At the DFT-HSE06 level, CrCo2Ni9 in P4/mmm shows a calculated band gap of 0.0 eV.
According to AM05, cubic GaCsCl₃ in Pm3̄m has a calculated band gap of 0.0 eV.
According to LAK, monoclinic Zn₂Sn₄S₃Se₃ in C2/m has a calculated band gap of 0.0 eV.
According to optB88-vdW, monoclinic Ga₄Al₄Cr₃ in Cm has a calculated band gap of 0.0 eV.